| compound | symmetry | theory | remark | formation energy from the elements [eV/atom] |
|---|---|---|---|---|
| H2SnMoO6 | R-3 | PBEsol | doubtful: it includes the strain energy of another functional's geometry | -1.37 |
| SrGd2Tl2P4 (strontium gadolinium thallium phosphide) | Pnnm | PBE+U | - | -0.80 |
| VSiCSn | P3m1 | LDA | doubtful: it includes the strain energy of another functional's geometry | 0.60 |
| IrCo2Ag intermetallic | P3m1 | PET-OMat-S (machine-learned potential) | - | 0.21 |
| ordered LuTa0.5Nb0.5O4 | P2 | MACE-MPA-0 (machine-learned potential) | - | -3.38 |
| ZnAl2SiO6 | I4/m | MACE-MPA-0 (machine-learned potential) | - | -2.06 |
| ordered AlAs0.5Sb0.5 | Ima2 | PBE | doubtful: it includes the strain energy of another functional's geometry | -0.29 |
| Rb2PbSnF6 (rubidium lead tin fluoride) | P4/mmm | r2SCAN | - | -2.61 |